Calculated properties

Calculations on a vacancy on Sb's site in zinc-blende GaSb (space group F-43m) (charge +3) with r²SCAN + T-matrix (remark: not checked against measurements; the defect's scattering is probably a little low; a charged defect's resonance can depend on the cell's size; a lower structure may have been missed; this charge state may not be the stable one) yield a lowest resonant phonon-scattering frequency (sharp or broad, from the scattering phase shifts) of 2.6 THz.

Calculations on a substitutional N impurity at the O site in MgO (defect charge of -1) with r²SCAN + T-matrix (remark: not checked against measurements; the defect's scattering is probably a little low; a charged defect's resonance can depend on the cell's size) yield a lowest resonant phonon-scattering frequency (sharp or broad, from the scattering phase shifts) of 9.7 THz.

Calculations on a substitutional Na impurity at the B site in cubic BAs (space group F4̄3m, #216) (q = -2, Na displaced from the lattice site on relaxation, similar to a vacancy–interstitial complex) with HSE06 (partly with r²SCAN force constants) + T-matrix (remark: not checked against measurements; from a small supercell, whose images affect the defect strongly; rough, as a distortion around the defect is nearly unstable) yield a lowest resonant phonon-scattering frequency (sharp or broad, from the scattering phase shifts) of 2.2 THz.

Calculations on Ru on Ge's site in diamond-cubic Ge (space group Fd-3m) (neutral) with HSE06 (partly with r²SCAN force constants) + T-matrix (remark: not checked against measurements; from a small supercell, whose images affect the defect strongly) yield a lowest resonant phonon-scattering frequency (sharp or broad, from the scattering phase shifts) of 2.4 THz.

With HSE06 (partly with r²SCAN force constants) + T-matrix, we obtain for a substitutional Li impurity at the In site in InP (defect charge of -2) (remark: not checked against measurements; the defect's scattering is probably a little low; a charged defect's resonance can depend on the cell's size; the change in the bonds probably reaches beyond the atoms calculated) a lowest resonant phonon-scattering frequency (sharp or broad, from the scattering phase shifts) of 3.1 THz.

Calculations on an interstitial B atom in bixbyite In₂O₃ (defect charge of +3) with HSE06 (partly with r²SCAN force constants) + T-matrix (remark: not checked against measurements; the defect's scattering is probably a little low; a charged defect's resonance can depend on the cell's size) yield a lowest resonant phonon-scattering frequency (sharp or broad, from the scattering phase shifts) of 2.8 THz.

With PBEsol (partly with r²SCAN force constants) + T-matrix, we obtain for a substitutional Cl impurity at the N site in GaN (defect charge of +2) (remark: not checked against measurements; the defect's scattering is probably a little low; a charged defect's resonance can depend on the cell's size) a lowest resonant phonon-scattering frequency (sharp or broad, from the scattering phase shifts) of 3.2 THz.

With PBEsol (partly with r²SCAN force constants) + T-matrix, we obtain for a substitutional B impurity at the Zn site in ZnO (defect charge of +1) (remark: not checked against measurements; the defect's scattering is probably a little low; a charged defect's resonance can depend on the cell's size) a lowest resonant phonon-scattering frequency (sharp or broad, from the scattering phase shifts) of 4.8 THz.

With HSE06 (partly with r²SCAN force constants) + T-matrix, we obtain for a vacancy on C's site in C (space group Fd-3m) (charge +2) (remark: not checked against measurements; from a small supercell, whose images affect the defect strongly; a lower structure may have been missed; this charge state may not be the stable one) a lowest resonant phonon-scattering frequency (sharp or broad, from the scattering phase shifts) of 15 THz.

Calculations on a substitutional C impurity at the O site in m-HfO₂ (O_3c site, charge state q = -2) with HSE06 (partly with r²SCAN force constants) + T-matrix (remark: not checked against measurements; the defect's scattering is probably a little low; a charged defect's resonance can depend on the cell's size; the host's anharmonic force constants fit less well than usual) yield a lowest resonant phonon-scattering frequency (sharp or broad, from the scattering phase shifts) of 3.0 THz.

Calculations on a substitutional Ga impurity at the C site in 3C-SiC (space group F4̄3m, #216) (defect charge of -1) with HSE06 (partly with r²SCAN force constants) + T-matrix (remark: not checked against measurements; the defect's scattering is probably a little low; a charged defect's resonance can depend on the cell's size) yield a lowest resonant phonon-scattering frequency (sharp or broad, from the scattering phase shifts) of 4.9 THz.

With PBEsol (partly with r²SCAN force constants) + T-matrix, we obtain for an interstitial F atom in GaInZnO₄ (space group R3m, #160) (ordered approximant, net defect charge -1 e) (remark: not checked against measurements; the defect's scattering is probably a little low; a charged defect's resonance can depend on the cell's size; the real, disordered material conducts heat much less well) a lowest resonant phonon-scattering frequency (sharp or broad, from the scattering phase shifts) of 4.0 THz.

Calculations on an interstitial Fe atom in sapphire (Al₂O₃) (defect charge of +2) with r²SCAN + T-matrix (remark: not checked against measurements; the defect's scattering is probably a little low; a charged defect's resonance can depend on the cell's size) yield a lowest resonant phonon-scattering frequency (sharp or broad, from the scattering phase shifts) of 7.3 THz.

With r²SCAN + T-matrix, we obtain for a vacancy on P's site in zinc-blende GaP (space group F-43m) (charge +3) (remark: not checked against measurements; the defect's scattering is probably a little low; a charged defect's resonance can depend on the cell's size; a lower structure may have been missed; this charge state may not be the stable one) a lowest resonant phonon-scattering frequency (sharp or broad, from the scattering phase shifts) of 2.8 THz.

Calculations on a substitutional Ta impurity at the B site in zincblende BP (charge state +2, Ta relaxed off-center) with HSE06 (partly with r²SCAN force constants) + T-matrix (remark: not checked against measurements; from a small supercell, whose images affect the defect strongly) yield a lowest resonant phonon-scattering frequency (sharp or broad, from the scattering phase shifts) of 3.1 THz.

With PBEsol (partly with r²SCAN force constants) + T-matrix, we obtain for Ir on Si's site in β-Si3N4 (space group P63/m) (charge +1) (remark: not checked against measurements; the defect's scattering is probably a little low; a charged defect's resonance can depend on the cell's size; this method makes the pure crystal's conductivity far too high) a lowest resonant phonon-scattering frequency (sharp or broad, from the scattering phase shifts) of 2.5 THz.